{"formula": "gaseous TiCl2(NEt2)", "case": "name: dichloro(diethylamido)titanium", "xc": "binary-encounter-Bethe (BEB) theory on G0W0 levels//ωB97X-D3(BJ)", "remark": "not checked against measurements", "maximum total electron-impact ionization cross section [Å²]": 24.5, "electron energy E_max at peak ionization cross section [eV]": 73}
{"formula": "Mg diffusion along the symmetrical [1-10] tilt boundary (Σ = 3, (112) boundary plane) in face-centred cubic Rh", "xc": "r²SCAN", "remark": "this method missed its lab check", "diffusion activation energy along [1-10], including any defect formation [eV]": 2.49, "diffusion activation energy along [11-1], including any defect formation [eV]": 2.62, "change in diffusion activation energy from bulk to boundary (direction of lowest activation energy) [eV]": -1.10, "lowest grain-boundary diffusion activation energy relative to bulk, including the segregation energy [eV]": -1.27}
{"formula": "a-Ga-Zn-O (Ga:Zn = 1:5) containing an H_i defect", "case": "Fermi level at the conduction band minimum, against ½H2", "xc": "HSE", "remark": "a learned potential made the glass; not checked against measurements", "std. dev. over samples of E_f at the most stable site, charge +1 [eV]": 0.20}
{"formula": "sublimation 1/3 Cu3(C9H15N2)3(s) → CuC9H15N2(g) (C9H15N2 has SMILES CC(C)c1cc(C(C)C)[n-]n1)", "case": "molecular crystal, space group P21/c, 4 formula units per primitive cell", "xc": "r2SCAN+rVV10//rev-vdW-DF2", "remark": "the same calculation in rev-vdW-DF2 missed its lab check on differences between like compounds", "static-lattice sublimation energy [kJ/mol]": 377.5, "sublimation enthalpy at 298 K from the static energy with a −2RT correction [kJ/mol]": 372.5}
{"formula": "Nb4N3", "sg": "I4/mmm", "case": "silicon dopant on a nitrogen site (Si_{N}), the lowest of the inequivalent sites", "xc": "PBEsol on r2SCAN geometries", "remark": "not checked against measurements", "defect formation energy of dissolved Si, chemical potentials set by bulk Si and N2 [eV]": 5.44}
{"formula": "O interstitial near the amorphous Al2O3/bixbyite In2O3(001) interface", "case": "0.0 Å into the amorphous Al2O3 from interface 2, bonded to 2 Al + 1 O at charge +2, bonded to 4 In at charge -2", "xc": "HSE", "remark": "one site in one model; its depth differs with its charge", "total spin moment in charge state -1 [μB]": 1, "minimum bond length at the O atom (O–In bond), charge state -1 [angstrom]": 2.066, "IAO partial charge on O (charge state -1) [e]": -0.59, "largest Hirshfeld atomic magnetic moment, on O, in charge state -1 [μB]": 0.55}
{"formula": "SiO2 (silicon dioxide)", "sg": "P42/mnm", "case": "rutile-type structure, in tension along [110], other stresses relaxed", "xc": "r²SCAN", "lateral strain ε_lat parallel to [001] at 1% axial extension [%]": -0.3, "lateral strain ε_lat parallel to [001] at 2.5% axial extension [%]": -0.6}
{"formula": "polar o-ZrO2 co-doped with cation-site Y (6.25%) and anion-site Cl (3.12%)", "case": "stress-free, one quasi-random Zr30Y2O62Cl2 cell", "xc": "r2SCAN+rVV10", "volume per cation site [Å³]": 34.79, "mean polar off-site displacement of the anion sublattice from fluorite [angstrom]": 0.304}